Simulation summary

According to ωB97M-V//r2SCAN+rVV10, the reaction O-Co(iPr-amd)* + HCOOH → O-Co(O2CH)* + HiPr-amd (co-reactant's ligand exchange; following O-H* + Co(iPr-amd)2 → O-Co(iPr-amd)* + HiPr-amd; the grafted Co is bonded to one O and one OH of the surface; iPr-amd = N,N'-diisopropylacetamidinato) on α-cristobalite SiO2(101) with single silanols (one OH per surface Si) at 4.9 per nm² (lateral cell area of 1.63 nm²) (remark: not checked against measurements; the reference surface isn't in its lowest form; the reference surface relaxed to a lower form) has a binding energy before reaction (negative if bound) of -0.64 eV, an energy of reaction between isolated reactants and isolated products of 0.25 eV, a best-site reaction energy including product desorption, from separated reactants to separated products (best of the sites found) of 0.02 eV, an energy of the adsorbed products relative to the separated reactants, before desorption of -1.42 eV and an energy of desorption of the gaseous product of 1.67 eV. At the r2SCAN+rVV10 level, the etch step (*Si)2(*SiF)SiF + CF3(g) → (*Si)(*SiF)SiF(CF3) + *Si• (CF3• breaking the Si-Si back bond) on Si(100)-(2×1), with one F on each dimer atom (1.18 nm² cell) (remark: not checked against measurements) shows a binding energy of the reactant to the surface (negative if bound) of -0.30 eV and a relative energy of the product (separated reactants = 0) of -0.64 eV. According to HSE06-D3(BJ)//r2SCAN+rVV10 with a ωB97M-V cluster correction, the etch step (*Ge)(*GeF)2GeF + H2O(g) → (*Ge)(*GeF)GeF(OH) + *GeHF (H2O breaking the Ge-Ge chain bond) on slab of Ge(110) whose top-layer atoms are each capped with one F (1.36 nm² slab model) (remark: not checked against measurements) has a binding energy of the reactant to the surface (negative if bound) of -0.50 eV and a relative energy of the product (separated reactants = 0) of 0.46 eV. At the HSE06-D3(BJ)//r2SCAN+rVV10 level, the reaction N-H* + WF6 → N-WF5* + HF (first ligand exchange) on β-Si3N4(10-10) surface with 4.5 NH2/nm² and 4.5 NH/nm² (lateral cell size 1.32 nm²) (remark: not checked against measurements; includes a rearrangement of the surface; other bonds change too) shows an initial-state adsorption energy ΔE_ads (negative if energetically favourable) of -1.24 eV. According to rev-vdW-DF2//r2SCAN+rVV10, the reaction N-H* + Si2Cl6 → N-Si(SiCl3)Cl2* + HCl (first ligand exchange; SiCl3 = trichlorosilyl) on NH2/H-terminated AlN(10-10) (one NH2 per surface Al, one H per surface N) (lateral cell size 0.93 nm²) (remark: not checked against measurements) has an initial-state adsorption energy ΔE_ads (negative if energetically favourable) of -1.30 eV, an E(separated products) − E(separated reactants) of -0.29 eV, a final-state energy with the by-product desorbed, referenced to the isolated reactants (best site found) of -0.55 eV, a reaction energy ΔE_r before product desorption, referenced to the separated reactants of -1.75 eV and a volatile by-product desorption energy of 1.46 eV. At the rev-vdW-DF2//r2SCAN+rVV10 level, the ligand transfer F* + Hacac → acac* + HF, which hands acac to a top Al atom (originally bonded to 5 F) on α-AlF3(01-12) at its fivefold site (1.92 nm² cell) (remark: not checked against measurements) shows an initial-state adsorption energy E_ads (negative values indicate binding) of -2.08 eV and an E_rxn, isolated reactants to isolated products of -1.03 eV. At the r2SCAN+rVV10 level, the reaction O-H* + GeF4 → O-GeF3* + HF (first ligand exchange) on hydroxylated α-phase Al2O3(0001) at 15.3 bridging OH per nm² (lateral cell size 1.37 nm²) (remark: not checked against measurements) shows an initial-state adsorption energy ΔE_ads (negative if energetically favourable) of -1.54 eV, an E(separated products) − E(separated reactants) of -0.46 eV, a final-state energy with the by-product desorbed, referenced to the isolated reactants (best site found) of -1.07 eV, a reaction energy ΔE_r before product desorption, referenced to the separated reactants of -1.14 eV and a volatile by-product desorption energy of 0.68 eV.